DFT results

## vacant Si site near the SiO₂/4H-SiC interface, SiO₂ on both polar faces, 3.8 Å from the SiO₂/4H-SiC(000-1) interface (C face, interface 2), on the SiC side, site bonded to 4 C
DFT-r2SCAN results
remark: one site in one model; one charge is only metastable; the same calculation in HSE06 missed its lab check
transition level above valence band of 4H-SiC (-3/-4): 3.07 eV